Within LDA on r²SCAN+rVV10 geometries, a wurtzite-phase Al0.75Sc0.25N (0001) layer between two grounded Si-terminated CoSi2 (111) contacts (8 cation planes thick, ordered alloy with zigzag chains of the rarer cation, fluorite-type CoSi2 strained to fit the film, abrupt single-domain model) (remark: the same calculation in HSE06 missed its lab check; an electrode reconstructed) is found to have an electron Schottky barrier height with polarization pointing away from the interface of 1.10 eV, a Φ_n (P pointing toward the interface) of 1.51 eV, a φ_Bp at the interface where P points from the electrode into the film of 2.45 eV and a hole barrier height for polarization directed toward the interface of 2.04 eV.
an MFM capacitor at V = 0 (film: Pca21 Hf0.5Zr0.5O2 (111), both electrodes: Ru (0001)) (d = 6 cation planes, ordered cation sublattice, hcp Ru strained to be commensurate with the film, one domain, abrupt junctions, P referred to cubic fluorite, added N to outermost cation ratio of 1/2 at the top junction, P↑ (toward the top)) was studied in PBEsol with a finer k-mesh on r²SCAN+rVV10 geometries (remark: the same calculation in HSE06 missed its lab check), where its electron Schottky barrier height with polarization pointing away from the interface equals 1.61 eV, its Φ_n (P pointing toward the interface) equals 1.90 eV, its φ_Bp at the interface where P points from the electrode into the film equals 2.42 eV and its hole barrier height for polarization directed toward the interface equals 2.13 eV.
Within LDA on r²SCAN+rVV10 geometries, a shorted capacitor of wurtzite Al0.67Sc0.33N (0001) between Pt(111) electrodes (8 cation planes thick, ordered alloy with zigzag chains of the rarer cation, fcc Pt strained to fit the film, abrupt single-domain model) (remark: the same calculation in HSE06 missed its lab check) is found to have an electron Schottky barrier height with polarization pointing away from the interface of 1.52 eV, a Φ_n (P pointing toward the interface) of 1.83 eV, a φ_Bp at the interface where P points from the electrode into the film of 1.29 eV and a hole barrier height for polarization directed toward the interface of 0.98 eV.
Within HSE06 band edges on the r²SCAN+rVV10 line-up, a short-circuited Pt(111)/Hf0.5Zr0.5O2(111)/Pt(111) capacitor with the film in the ferroelectric Pca2_1 phase (ferroelectric: ordered alloy, 6 cation layers, single domain, electrodes: FCC Pt strained to the ferroelectric, interfaces: abrupt, polarization reference: cubic fluorite) (remark: this method missed its lab check; an electrode reconstructed) is found to have an electron Schottky barrier height with polarization pointing away from the interface of 2.82 eV, a Φ_n (P pointing toward the interface) of 2.83 eV, a φ_Bp at the interface where P points from the electrode into the film of 2.93 eV and a hole barrier height for polarization directed toward the interface of 2.91 eV.
an MFM capacitor at V = 0 (film: Pca21 Hf0.5Zr0.5O2 (001), both electrodes: W (110)) (8 cation planes thick, ordered alloy, bcc W strained to fit the film, abrupt single-domain model, polarization counted from cubic fluorite, with 1/2 O removed and 1/2 F added for each outermost cation at its top interface, polarized toward the top interface) was studied in RPBE on r²SCAN+rVV10 geometries (remark: the same calculation in HSE06 missed its lab check), where its electron Schottky barrier height with polarization pointing away from the interface equals 1.45 eV, its Φ_n (P pointing toward the interface) equals 1.55 eV, its φ_Bp at the interface where P points from the electrode into the film equals 2.71 eV and its hole barrier height for polarization directed toward the interface equals 2.61 eV.
a tetragonal BaTiO3(001) film (space group P4mm) between two short-circuited SrO-terminated SrRuO3(001) electrodes (ferroelectric thickness 13 cation layers, TiO2 terminal planes, cubic perovskite SrRuO3 contacts strained to match the film, ideally abrupt interfaces, one domain) was studied in TASK on r²SCAN+rVV10 geometries (remark: the same calculation in HSE06 missed its lab check), where its electron Schottky barrier height with polarization pointing away from the interface equals 1.23 eV, its Φ_n (P pointing toward the interface) equals 0.62 eV, its φ_Bp at the interface where P points from the electrode into the film equals 1.37 eV and its hole barrier height for polarization directed toward the interface equals 1.97 eV.
tetragonal (P4mm) KNbO3(001) sandwiched between short-circuited Au(001) electrodes (17 cation planes thick, ending in NbO2, fcc Au strained to fit the film, abrupt single-domain model) was studied in PBEsol with a finer k-mesh on r²SCAN+rVV10 geometries (remark: the same calculation in HSE06 missed its lab check; sensitive to the k-mesh; carriers spilled into the film in r2SCAN+rVV10, so barriers and fields reflect a pinned band edge, not the interface), where its electron Schottky barrier height with polarization pointing away from the interface equals -0.20 eV, its Φ_n (P pointing toward the interface) equals -0.32 eV, its φ_Bp at the interface where P points from the electrode into the film equals 1.74 eV and its hole barrier height for polarization directed toward the interface equals 1.86 eV.
a ferroelectric Pca2_1 ZrO2(111) film sandwiched between N-terminated MoN(0001) electrodes under short-circuit conditions (thickness 6 cation planes, NiAs-structured MoN strained in plane to the ferroelectric, atomically sharp interfaces, monodomain, polarization with respect to the cubic fluorite phase) was studied in TASK on r²SCAN+rVV10 geometries (remark: the same calculation in HSE06 missed its lab check; an electrode reconstructed; the film became distorted at an interface), where its electron Schottky barrier height with polarization pointing away from the interface equals 3.44 eV, its Φ_n (P pointing toward the interface) equals 3.10 eV, its φ_Bp at the interface where P points from the electrode into the film equals 1.68 eV and its hole barrier height for polarization directed toward the interface equals 2.02 eV.
Within LDA on r²SCAN+rVV10 geometries, a wurtzite Ga0.67Sc0.33N(0001) capacitor with N-terminated WN(0001) electrodes under short-circuit boundary conditions (8 cation layers thick, ordered alloy with zigzag minority-cation chains, NiAs-type WN strained to match the film, abrupt interfaces, single domain) (remark: the same calculation in HSE06 missed its lab check; an electrode reconstructed) is found to have an electron Schottky barrier height with polarization pointing away from the interface of 2.60 eV, a Φ_n (P pointing toward the interface) of 2.16 eV, a φ_Bp at the interface where P points from the electrode into the film of 0.45 eV and a hole barrier height for polarization directed toward the interface of 0.89 eV.
Within PBEsol on r²SCAN+rVV10 geometries, a shorted capacitor of wurtzite AlN (0001) between Si-ended CoSi2(111) electrodes (8 cation planes thick, fluorite-type CoSi2 strained to fit the film, abrupt single-domain model) (remark: the same calculation in HSE06 missed its lab check; an electrode reconstructed) is found to have an electron Schottky barrier height with polarization pointing away from the interface of 1.53 eV, a Φ_n (P pointing toward the interface) of 1.96 eV, a φ_Bp at the interface where P points from the electrode into the film of 2.71 eV and a hole barrier height for polarization directed toward the interface of 2.27 eV.
tetragonal (P4mm) PbZr0.5Ti0.5O3(001) sandwiched between short-circuited Pt(001) electrodes (17 cation planes thick, ending in (Zr,Ti)O2, ordered alloy, fcc Pt strained to fit the film, abrupt single-domain model) was studied in LDA on r²SCAN+rVV10 geometries (remark: the same calculation in HSE06 missed its lab check), where its electron Schottky barrier height with polarization pointing away from the interface equals 1.17 eV, its Φ_n (P pointing toward the interface) equals 0.76 eV, its φ_Bp at the interface where P points from the electrode into the film equals 1.17 eV and its hole barrier height for polarization directed toward the interface equals 1.57 eV.
an MFM capacitor at V = 0 (film: Pca21 Hf0.5Zr0.5O2 (001), both electrodes: Mo (110)) (8 cation layers, chemically ordered alloy, +2% biaxial epitaxial strain, body-centered cubic Mo strained into lattice match with the film, sharp-interface monodomain model, P relative to Fm-3m fluorite) was studied in RPBE on r²SCAN+rVV10 geometries (remark: the same calculation in HSE06 missed its lab check), where its electron Schottky barrier height with polarization pointing away from the interface equals 1.37 eV, its Φ_n (P pointing toward the interface) equals 1.28 eV, its φ_Bp at the interface where P points from the electrode into the film equals 2.76 eV and its hole barrier height for polarization directed toward the interface equals 2.85 eV.
an MFM capacitor at V = 0 (film: Pca21 ZrO2 (001), both electrodes: Pt (111)) (thickness 8 cation planes, fcc-Pt strained in plane to the ferroelectric, atomically sharp interfaces, monodomain, polarization with respect to the cubic fluorite phase) was studied in PBEsol in Quantum ESPRESSO on r²SCAN+rVV10 geometries (remark: the same calculation in HSE06 missed its lab check; the electrode is strained by up to 5.3%; an electrode reconstructed), where its electron Schottky barrier height with polarization pointing away from the interface equals 2.30 eV, its Φ_n (P pointing toward the interface) equals 2.39 eV, its φ_Bp at the interface where P points from the electrode into the film equals 1.53 eV and its hole barrier height for polarization directed toward the interface equals 1.43 eV.
a wurtzite-phase Al0.67Sc0.33N (0001) layer between two grounded Ti-terminated TiN (111) contacts (8 cation planes thick, ordered alloy with zigzag chains of the rarer cation, rock-salt TiN strained to fit the film, abrupt single-domain model, with 1 N added for each outermost cation at its top interface, polarized toward the top interface) was studied in TASK on r²SCAN+rVV10 geometries (remark: the same calculation in HSE06 missed its lab check; the electrode is strained by up to 5.6%), where its electron Schottky barrier height with polarization pointing away from the interface equals 0.91 eV, its Φ_n (P pointing toward the interface) equals 2.46 eV, its φ_Bp at the interface where P points from the electrode into the film equals 3.11 eV and its hole barrier height for polarization directed toward the interface equals 1.56 eV.
a ferroelectric Pca2_1 Hf0.5Zr0.5O2(001) film sandwiched between Zr-terminated ZrN(111) electrodes under short-circuit conditions (d = 8 cation planes, ordered cation sublattice, B1-phase ZrN strained to be commensurate with the film, one domain, abrupt junctions, P referred to the cubic fluorite parent phase) was studied in PBEsol on r²SCAN+rVV10 geometries (remark: the same calculation in HSE06 missed its lab check; the electrode is strained by up to 6.7%; a band edge is near the Fermi level in r2SCAN+rVV10, so carriers may spill into the film), where its electron Schottky barrier height with polarization pointing away from the interface equals 0.73 eV, its Φ_n (P pointing toward the interface) equals 0.19 eV, its φ_Bp at the interface where P points from the electrode into the film equals 3.29 eV and its hole barrier height for polarization directed toward the interface equals 3.83 eV.
a short-circuited metal-insulator-metal stack (metal: W(110), insulator: wurtzite Al0.75Sc0.25N(0001)) (8 cation layers, cation-ordered alloy with the minority species in zigzag chains, body-centered cubic W strained into lattice match with the film, sharp-interface monodomain model) was studied in RPBE on r²SCAN+rVV10 geometries (remark: the same calculation in HSE06 missed its lab check; the electrode is strained by up to 6.7%), where its electron Schottky barrier height with polarization pointing away from the interface equals 1.23 eV, its Φ_n (P pointing toward the interface) equals 2.09 eV, its φ_Bp at the interface where P points from the electrode into the film equals 2.60 eV and its hole barrier height for polarization directed toward the interface equals 1.74 eV.
a PbTiO3(001) thin-film capacitor (polar tetragonal P4mm phase) with TiN(001) electrodes at zero bias (short circuit) (17 cation planes thick, ending in TiO2, rock-salt TiN strained to fit the film, abrupt single-domain model) was studied in spin-polarized r²SCAN+rVV10 on geometries relaxed without spin (remark: the same calculation in HSE06 missed its lab check; the electrode is strained by up to 8.1%; sensitive to the k-mesh; carriers spilled into the film in r2SCAN+rVV10, so barriers and fields reflect a pinned band edge, not the interface), where its electron Schottky barrier height with polarization pointing away from the interface equals -0.01 eV, its Φ_n (P pointing toward the interface) equals -0.41 eV, its φ_Bp at the interface where P points from the electrode into the film equals 1.95 eV and its hole barrier height for polarization directed toward the interface equals 2.35 eV.
Within RPBE on r²SCAN+rVV10 geometries, a ferroelectric Pca2_1 HfO2(001) film sandwiched between W-terminated WN(0001) electrodes under short-circuit conditions (thickness 8 cation planes, NiAs-structured WN strained in plane to the ferroelectric, atomically sharp interfaces, monodomain, polarization with respect to the cubic fluorite phase) (remark: the same calculation in HSE06 missed its lab check; the electrode is strained by up to 6.7%) is found to have an electron Schottky barrier height with polarization pointing away from the interface of 1.51 eV, a Φ_n (P pointing toward the interface) of 1.91 eV, a φ_Bp at the interface where P points from the electrode into the film of 3.06 eV and a hole barrier height for polarization directed toward the interface of 2.66 eV.
Within LDA on r²SCAN+rVV10 geometries, a wurtzite GaN(0001) capacitor with B-terminated TiB2(0001) electrodes under short-circuit boundary conditions (8 cation layers thick, AlB2-type TiB2 strained to match the film, abrupt interfaces, single domain) (remark: the same calculation in HSE06 missed its lab check; the electrode is strained by up to 5.2%; carriers spilled into the film in r2SCAN+rVV10, so barriers and fields reflect a pinned band edge, not the interface; in GaN, electron barriers came out too high and hole barriers too low) is found to have an electron Schottky barrier height with polarization pointing away from the interface of -0.16 eV, a Φ_n (P pointing toward the interface) of 1.16 eV, a φ_Bp at the interface where P points from the electrode into the film of 2.09 eV and a hole barrier height for polarization directed toward the interface of 0.77 eV.
Within PBEsol on r²SCAN+rVV10 geometries, a tetragonal PbTiO3(001) film (space group P4mm) between two short-circuited RuO2-terminated SrRuO3(001) electrodes (17 cation planes thick, ending in PbO, cubic perovskite SrRuO3 strained to fit the film, abrupt single-domain model, with Sr in place of all the outermost cations at its top interface, polarized away from the top interface) (remark: the same calculation in HSE06 missed its lab check; sensitive to spin; a band edge is near the Fermi level in r2SCAN+rVV10, so carriers may spill into the film) is found to have an electron Schottky barrier height with polarization pointing away from the interface of 1.30 eV, a Φ_n (P pointing toward the interface) of -0.01 eV, a φ_Bp at the interface where P points from the electrode into the film of 0.30 eV and a hole barrier height for polarization directed toward the interface of 1.61 eV.
a polar o-phase (Pca21) ZrO2 (111) layer between two grounded N-terminated VN (111) contacts (NaCl-type VN strained onto a film of 6 cation planes, sharp-interface monodomain model, polarization relative to the cubic CaF₂-type structure) was studied in LDA on r²SCAN+rVV10 geometries (remark: the same calculation in HSE06 missed its lab check; the electrode is strained by up to 6.5%; an electrode reconstructed), where its electron Schottky barrier height with polarization pointing away from the interface equals 0.90 eV, its Φ_n (P pointing toward the interface) equals 1.22 eV, its φ_Bp at the interface where P points from the electrode into the film equals 2.90 eV and its hole barrier height for polarization directed toward the interface equals 2.58 eV.
Within RPBE on r²SCAN+rVV10 geometries, tetragonal (P4mm) BaTiO3(001) sandwiched between short-circuited Pd(001) electrodes (17 cation planes thick, ending in BaO, fcc Pd strained to fit the film, abrupt single-domain model) (remark: the same calculation in HSE06 missed its lab check) is found to have an electron Schottky barrier height with polarization pointing away from the interface of 1.10 eV, a Φ_n (P pointing toward the interface) of 0.84 eV, a φ_Bp at the interface where P points from the electrode into the film of 0.80 eV and a hole barrier height for polarization directed toward the interface of 1.07 eV.
tetragonal (P4mm) BaTiO3(001) sandwiched between short-circuited V(001) electrodes (TiO2-terminated film of 17 cation planes, bcc V electrodes coherently strained to the film, sharp interfaces, monodomain) was studied in LDA on r²SCAN+rVV10 geometries (remark: the same calculation in HSE06 missed its lab check; the electrode is strained by up to 5.9%; carriers spilled into the film in r2SCAN+rVV10, so barriers and fields reflect a pinned band edge, not the interface), where its electron Schottky barrier height with polarization pointing away from the interface equals -0.01 eV, its Φ_n (P pointing toward the interface) equals -0.22 eV, its φ_Bp at the interface where P points from the electrode into the film equals 1.78 eV and its hole barrier height for polarization directed toward the interface equals 1.99 eV.
Within spin-polarized r²SCAN+rVV10 on geometries relaxed without spin, a shorted capacitor of tetragonal (P4mm) KNbO3 (001) between Pt(001) electrodes (17 cation planes thick, ending in KO, fcc Pt strained to fit the film, abrupt single-domain model) (remark: the same calculation in HSE06 missed its lab check) is found to have an electron Schottky barrier height with polarization pointing away from the interface of 1.27 eV, a Φ_n (P pointing toward the interface) of 0.40 eV, a φ_Bp at the interface where P points from the electrode into the film of 0.70 eV and a hole barrier height for polarization directed toward the interface of 1.57 eV.